{"compound": "NiAgCu3", "space_group": "Imm2", "method": "HSE06", "V/N [A^3/atom]": 12.8}
{"compound": "ordered Hg0.375Zn0.625S0.625Se0.375", "space_group": "P3m1", "method": "PET-OMAD-S (machine-learned potential)", "compression modulus [GPa]": 62}
{"compound": "ordered Mg0.5Zn0.5Zr0.5Ti0.5N2", "space_group": "P2/m", "method": "r2SCAN", "remark": "doubtful: the cell and its end members may not have kept one structure", "mixing enthalpy with respect to P2/m Mg2ZrTiN4 and P2/m Zn2ZrTiN4 [meV atom⁻¹]": -9.530}
{"compound": "HfMnGe", "space_group": "P-62m", "method": "PBEsol", "computed energy band gap [eV]": 0.00}
{"compound": "ordered Mg0.75Zn0.25O", "space_group": "C2/m", "system": "P = 1.5 GPa", "method": "r2SCAN", "longest Mg–neighbour distance in the first coordination sphere [angstrom]": 2.102, "volume strain εV [%]": -0.833}
{"compound": "ordered Ga0.5In0.5S0.5Se0.5", "space_group": "R3m", "method": "r2SCAN", "remark": "doubtful: it includes the strain energy of another functional's geometry", "ΔEf [eV/atom]": -0.48}
{"compound": "CsCu2F3", "space_group": "Immm", "method": "HSE06", "computed energy band gap [eV]": 1.91}
{"compound": "Al2Sn4O11", "space_group": "P-1", "method": "HSE06+D3(BJ)", "electron effective mass m* [mₑ]": 0.32}